First-principles data

Formula, Space group, System, Functional, Remark, Result
amorphous In2O3, -, "O atom (bonded to 3 In; 2.04 Å from the defect) at interstitial H (charge +1; as a hydroxyl; nearest metals In at 2.5 Å, In at 2.6 Å, In at 2.9 Å, In at 3.1 Å and In at 3.3 Å)", LAK on r2SCAN geometries, "such values missed their lab check; a learned potential made the glass; the structure isn't a minimum in HSE06; the sign means little, as η is near 1", quadrupole coupling C_Q of ¹⁷O 4.49 MHz
amorphous Ta2O5 film surface with an areal OH density of 4.7/nm², -, "reaction RuCp2 → Ru(C5H5)* + C5H5* (RuCp2 = bis(cyclopentadienyl)ruthenium), simulation cell cross-section 1.27 nm²", HSE06-D3(BJ)//r2SCAN+rVV10, not checked against measurements; one patch of a glass that a learned potential made; the slab has a lower form, reaction energy (from the separated reactants to the adsorbed products) 1.02 eV
interstitial O in amorphous In-Zn oxide (In:Zn = 1:5), -, "at a site where it rests at charge 0 as a peroxide ion, with O bonded to Zn at 1.99 Å, Zn at 2.01 Å, Zn at 2.30 Å, and O bonded to Zn at 1.96 Å, Zn at 2.05 Å, Fermi level at the conduction band minimum, against ½O2", HSE06, "a learned potential made the glass; not checked against measurements, and a related check on crystals missed; a single hole may be bound too weakly; one site in one model", formation energy (charge -1) 1.02 eV
single Al atom on unsupported pristine trigonal-prismatic (1H) monolayer MoS2 at 2% equibiaxial tensile strain, -, "adsorbed state, 81-atom supercell of the sheet", HSE06+rVV10 on r2SCAN+rVV10 geometries, the spin state depends on the k-mesh, highest filled level relative to the vacuum (on the atom's side) -4.74 eV; lowest empty level relative to the vacuum (on the atom's side) -4.43 eV
"Ga(CH3)3 + SiH2Cl2 → Ga(SiHCl2)(CH3)2 + CH4 (silylation, gas phase)", -, -, ωB97X-D3(BJ), -, Ga-C distance (reacting bond in the first reactant) 1.97 Å; Ga-C Mayer bond order (reacting bond in the first reactant) 1.03; Hirshfeld charge on the Ga in the first reactant 0.52 e; H-Si distance (reacting bond in the second reactant) 1.47 Å; H-Si Mayer bond order (reacting bond in the second reactant) 0.94
SiO2/Si0.75Ge0.25(001) stack with the Si0.75Ge0.25 coherently strained to silicon, -, Si atom (bonded to 3 Si at 2.36 to 2.38 Å and 1 Ge at 2.38 Å; 2.6 Å from the defect's centre; 3.2 Å into the Si0.75Ge0.25 from the interface) at interstitial H (charge -1; 3.4 Å into the Si0.75Ge0.25 from the interface) in a stack, HSE06 ΔSCF, atoms' shifts narrowly missed their lab check; one small model of the interface; the alloy is an ordered stand-in; the frozen core made Si's shifts 12% too large in test molecules, core-level Si 2p binding-energy shift (relative to the same atom without the defect) -0.58 eV
TaO(C3H2O4)(OH)2(H2O)⁻ (aq), -, "octahedral, singlet, ligand bound by 2 carboxyl O; ligand, in any protonation state: malonate", ωB97M-V/SMD//B3LYP-D4 with 12 explicit outer waters, -, total intrinsic atomic orbital charge on the outer waters -0.20 e
zirconium monosilicide, Cmcm, "random distribution of silicon vacancies, defect-to-lattice-site ratio 6.2:100, corresponding to 12% of the silicon positions", PBEsol, -, typical distance from Si to the nearest Si 2.42 Å; typical distance from Si to the nearest Zr 2.70 Å; typical distance from Zr to the nearest Zr 3.32 Å
"Si(100)-(2×1), with one OH and one H on each dimer, and every OH on the same side of the row", -, "Cl atom (bonded to Si of the surface; one of 2 alike) of reacted Cl2 (split into 2 × Cl (on Si)), coverage 0.85 per nm²", PBEsol ΔSCF on r2SCAN+rVV10 geometries, other products may be lower, "core-level Cl 2p3/2 binding energy (from the vacuum level of the adsorbate-free surface, calibrated to one measured line) 203.74 eV"
Al2Ti, Cmmm, "complex of one Ti atom on an Al site and one Al vacancy, with b the longer of the a and b axes", r2SCAN, this method missed its lab check on diffusion in compounds; uses lower magnetic states in which it wasn't relaxed, "migration barrier (along a) 1.32 eV; activation energy of diffusion, formation plus migration (along a, stoichiometric crystal at 300 °C) 4.14 eV; migration barrier counted from the lowest metastable state on its path (along a) 1.17 eV; migration barrier (along b) 2.01 eV; activation energy of diffusion, formation plus migration (along b, stoichiometric crystal at 300 °C) 4.83 eV; migration barrier counted from the lowest metastable state on its path (along b) 1.70 eV"
"Cu (111), bare", -, "reaction HfCl4 → HfCl3* + Cl* at a full inhibitor layer of 2,2,6,6-tetramethyl-3,5-heptanedione (enol) (bound by Hthd → C11H19O2* + ½ H2; 1.3 per nm²), simulation cell cross-section 1.48 nm²", optB88-vdW//r2SCAN+rVV10, "not checked against measurements; the inhibitors move aside, over an unknown barrier", reaction energy (from the separated reactants to the adsorbed products) -2.75 eV
undoped tetragonal Hf0.5Zr0.5O2 (P42/nmc) with charge-uncompensated vacancies on 4.69% of O sites, -, "fully relaxed, single Hf16Zr16O61 SQS", HSE06, not checked against measurements, computed band gap (counting any defect levels) 1.8 eV